Simulation summary

As measured, CsReO4 (Pnma) has a density of 4.99 g/cm³ (orthorhombic H0_4). DFT-r2SCAN gives orthorhombic cesium perrhenate a mass per unit volume of 5.16 g/cm3, an energy above the lowest-energy combination of other phases of -202 meV atom⁻¹ and a cohesive energy of 5.32 eV atom⁻¹.

DFT-r2SCAN gives BaPdPtSb2 (I4/mmm) a mass per unit volume of 9.18 g/cm3, an energy above the lowest-energy combination of other phases of -4 meV atom⁻¹, a cohesive energy of 4.26 eV atom⁻¹ and a Fermi-level density of states of 0.37 per eV per atom.

DFT-r2SCAN gives PdTlPb (#64) a mass per unit volume of 11.93 g/cm3, an energy above the lowest-energy combination of other phases of -1 meV atom⁻¹, a cohesive energy of 3.20 eV atom⁻¹ and a Fermi-level density of states of 0.38 per eV per atom.

DFT-r2SCAN predicts that potassium tricyanomethanide (KC4N3) (#187) has a mass per unit volume of 2.23 g/cm3, an energy above the lowest-energy combination of other phases of 221 meV atom⁻¹ and a cohesive energy of 5.68 eV atom⁻¹.